- AlEt3 adsorbed on Si(111), with one Cl on each top Si atom, coverage 0.87 per nm², intact: r2SCAN+rVV10 adsorbate net charge from Bader analysis 0.01 e, vacuum energy level shift on adsorption 0.07 eV
- MoO2Br2 on Mo3Si(110) with Si termination and an H precoverage of 14.8 per nm², 1.35 nm² cell: rev-vdW-DF2 (remark: the layer rearranges into a higher form than its reference, and a lower one may exist) q_ads (Bader) -2.65 e, work-function difference between the surface with and without the adsorbate -0.16 eV, upper end of the adsorbate's harmonic vibrational spectrum 695 1/cm
- CHOH adsorbed on Al-terminated NiAl(100): rev-vdW-DF2 q_ads (Bader) -1.57 e, ΔΦ upon adsorption (1 adsorbate per 1.0 nm²) -0.28 eV, upper end of the adsorbate's harmonic vibrational spectrum 3454 1/cm
- SiHCl2 adsorbed on Si-terminated PtSi(011) (axes b < a < c) precovered with 3.8 CH2CHCH2 per nm², 1.58 nm² cell: rev-vdW-DF2 q_ads (Bader) -0.23 e, work-function difference between the surface with and without the adsorbate 0.36 eV, upper end of the adsorbate's harmonic vibrational spectrum 2131 1/cm
- SiH3 adsorbed on Mo(321) precovered with 6.3 I per nm², 1.11 nm² cell: rev-vdW-DF2 q_ads (Bader) -0.54 e, work-function difference between the surface with and without the adsorbate -0.07 eV, upper end of the adsorbate's harmonic vibrational spectrum 2073 1/cm
- CH2OH* on Ir(211) at an EtCp precoverage of 1.6 nm⁻², 1.82 nm² cell: rev-vdW-DF2 q_ads (Bader) -0.16 e, work-function difference between the surface with and without the adsorbate -0.15 eV, upper end of the adsorbate's harmonic vibrational spectrum 3552 1/cm
- WCl5 adsorbed on bare Si0.5Ge0.5(100), with buckled dimers (p(2×2)), coverage 0.82 per nm², intact: r2SCAN+rVV10 (remark: distant slab atoms move, so it may depend on the cell's size; one random arrangement of the alloy; at best metastable, as a reacted form is lower in r2SCAN+rVV10; some Bader basins are ill defined) adsorbate net charge from Bader analysis -1.44 e
- Ni(cyclo[CCHCHCHCH])Cp adsorbed on Ni/Si-terminated NiSi(010) (axes b < a < c): rev-vdW-DF2 (remark: an adsorbate's ring lies on the surface, and has nearly left its metal) q_ads (Bader) -2.12 e, ΔΦ upon adsorption (1 adsorbate per 1.73 nm²) -0.67 eV, upper end of the adsorbate's harmonic vibrational spectrum 3128 1/cm